Crystal  Symmetry  System  Method  Remark  Result
TaMo8  I4/mmm  (110) surface, 6.7 Å film  HSE06  -  density of states within about 0.2 eV of the Fermi level 0.736 states/eV per atom
(001) Fe3N2 surface  Pnma, No. 62  film 22.0 angstroms in thickness  AM05  -  density of states within about 0.2 eV of the Fermi level 0.878 states/eV per atom; spin polarisation near the Fermi level -26.81 %; largest spin moment on one atom 3.014 μB
(010) LaY2Ni4Zn2 surface  C2/m, No. 12  film 4.1 angstroms in thickness  r²SCAN  doubtful  density of states within about 0.2 eV of the Fermi level 0.618 states/eV per atom
Ni8Cu  I4/mmm, No. 139  -  GGA-PBEsol  -  density of states within about 0.2 eV of the Fermi level 1.713 states/eV per atom; spin polarisation near the Fermi level -78.78 %; shear modulus (Hill average) 98.49 GPa; Young's modulus (Hill average) 257.6 GPa; elastic constant C11 383.2 GPa; elastic constant C12 103.3 GPa
(100) RuNbO4 surface  P-42_1m, No. 113  film 4.8 angstroms in thickness  r²SCAN  -  density of states within about 0.2 eV of the Fermi level 0.159 states/eV per atom
LaYAl2  P4/mmm  (110) surface, 10.3 Å film  vdW-DF3-opt1  -  density of states within about 0.2 eV of the Fermi level 0.668 states/eV per atom
(001) SrIrIn2 surface  Cmcm, No. 63  film 16.1 angstroms in thickness  r²SCAN  -  density of states within about 0.2 eV of the Fermi level 0.504 states/eV per atom
InPd4Sb3  -  (010)-oriented slab, thickness t ≈ 11 Å (ordered-cell indices)  r²SCAN  doubtful: this method may have relaxed the cell to another structure than the given one  density of states within about 0.2 eV of the Fermi level 0.564 states/eV per atom
(11-20) UV2O6 surface  P-31m, No. 162  film 9.9 angstroms in thickness  GGA-PBEsol  doubtful  density of states within about 0.2 eV of the Fermi level 0.795 states/eV per atom; spin polarisation near the Fermi level 99.03 %
(010) Ca3Ga4Al2 surface  C2/m, No. 12  film 4.4 angstroms in thickness  r²SCAN  -  density of states within about 0.2 eV of the Fermi level 0.619 states/eV per atom
LaPd2Ga  R-3m, No. 166  -  HSE06  -  density of states within about 0.2 eV of the Fermi level 0.434 states/eV per atom; mean Fermi velocity 6.495 10⁵ m/s
(110) WMnFeAl surface  F-43m, No. 216  film 6.2 angstroms in thickness  GGA-PBEsol  -  density of states within about 0.2 eV of the Fermi level 0.943 states/eV per atom; spin polarisation near the Fermi level -15.88 %; largest spin moment on one atom 2.316 μB
(10-10) Sc2Au3In surface  P-3m1, No. 164  film 12.3 angstroms in thickness  GGA-PBEsol  -  density of states within about 0.2 eV of the Fermi level 0.565 states/eV per atom
VW8  I4/mmm  (100) surface, 18.8 Å film  r²SCAN  -  density of states within about 0.2 eV of the Fermi level 0.577 states/eV per atom
(100) La6Ag5Al surface  Cmmm, No. 65  film 7.9 angstroms in thickness  r²SCAN  -  density of states within about 0.2 eV of the Fermi level 1.048 states/eV per atom
(110) Rh4Co surface  I4/m, No. 87  film 8.3 angstroms in thickness  r²SCAN  -  density of states within about 0.2 eV of the Fermi level 1.387 states/eV per atom; spin polarisation near the Fermi level -12.17 %; largest spin moment on one atom 2.296 μB
Ta4AlSi  I422  -  HSE12s  -  density of states within about 0.2 eV of the Fermi level 0.480 states/eV per atom
Ta2WTiC4  -  (100)-oriented slab, ~9 Å thick, outermost Ti replaced by V  r²SCAN  -  density of states within about 0.2 eV of the Fermi level 0.414 states/eV per atom
MgScCu2  -  (10-10)-oriented slab, thickness: approx. 11 Å, indexing: ordered cell, substitution: Au for outermost Cu  HISS+SOC  -  density of states within about 0.2 eV of the Fermi level 0.490 states/eV per atom
(010) CrPd2Au6 surface  C2/m, No. 12  film 7.9 angstroms in thickness  TASK  not the ground state  density of states within about 0.2 eV of the Fermi level 0.315 states/eV per atom; spin polarisation near the Fermi level 29.75 %; largest spin moment on one atom 4.251 μB
(10-10) YPd2Sn surface  P6_3/mmc, No. 194  film 11.8 angstroms in thickness  GGA-PBEsol  -  density of states within about 0.2 eV of the Fermi level 0.490 states/eV per atom
(10-11) MnSn surface  P6/mmm, No. 191  film 7.4 angstroms in thickness  r²SCAN  -  density of states within about 0.2 eV of the Fermi level 0.557 states/eV per atom; spin polarisation near the Fermi level -19.80 %; largest spin moment on one atom 4.128 μB
(100) Sr2In3Bi2 surface  C2/m, No. 12  film 11.2 angstroms in thickness  rVV10  -  density of states within about 0.2 eV of the Fermi level 0.528 states/eV per atom
Mo2Cr  P-3m1  (0001) surface, 7.9 Å film  GGA-PBEsol  -  density of states within about 0.2 eV of the Fermi level 0.940 states/eV per atom
(100) La2PdZn surface  P2_1/m, No. 11  film 11.1 angstroms in thickness  HSE06  -  density of states within about 0.2 eV of the Fermi level 0.900 states/eV per atom
(001) Ti4NiAl7 surface  Immm, No. 71  film 18.0 angstroms in thickness  r2SCAN-L  -  density of states within about 0.2 eV of the Fermi level 0.649 states/eV per atom
HfZrBi  I4mm  (110) surface, 13.2 Å film  optB86b-vdW  -  density of states within about 0.2 eV of the Fermi level 1.111 states/eV per atom
(11-20) MoNiCu surface  P-6m2, No. 187  film 8.2 angstroms in thickness  LDA  -  density of states within about 0.2 eV of the Fermi level 1.105 states/eV per atom
Rh5Pt3  P4/mmm  (110) surface, 9.6 Å film  r²SCAN  doubtful  density of states within about 0.2 eV of the Fermi level 1.692 states/eV per atom
WReSe4  Pmmn, No. 59  freestanding sheet, 2 monolayers  mTASK  -  density of states within about 0.2 eV of the Fermi level 0.415 states/eV per atom
(110) half-Heusler MgPdSb surface  -  film 19.9 angstroms in thickness  r2SCAN+SOC  -  density of states within about 0.2 eV of the Fermi level 0.411 states/eV per atom
Zr3CoGe2  Pnma  (001) surface, 5.2 Å film  r²SCAN  -  density of states within about 0.2 eV of the Fermi level 0.759 states/eV per atom